DFT results

DFT-HSE06 gives LaPoF (space group P6₃/mmc) a computed least direct gap of 1.29 eV.
AMSET without the carriers' screening of phonons (r2SCAN's bands fitted to HSE06's, with spin-orbit coupling) predicts that LiZn₂GaS₄ (space group I4̄2m) has a share of polar phonons in the pure crystal's scattering of holes at 600 K of 95 %, a ratio of the best axis's peak power factor with holes at 600 K by AMSET to the worst axis's at that doping of 1.0, a peak power factor with holes at 600 K by AMSET along the best axis of 14.3 μW/(cm K²), a conductivity with 10¹⁹ holes per cm³ at 600 K by AMSET of 10 S/cm and a mobility with 10¹⁹ holes per cm³ at 600 K by AMSET of 6 cm²/(V s).
r2SCAN, with independent particles predicts that Ba₂Ir₃O₈ (space group C2/m) (gap: own, wavelength: 365, period: 100, width: 30, height: 150) has a film's refractive index n at 365 nm of 2.49 and a film's extinction coefficient k at 365 nm of 0.57.
Experiment gives MnSiO3 (rhodonite, P-1) a formation enthalpy of -1319 kJ/mol (298.15 K). r2SCAN+U gives MnSiO₃ clinopyroxene a formation energy of -2.71 eV/atom.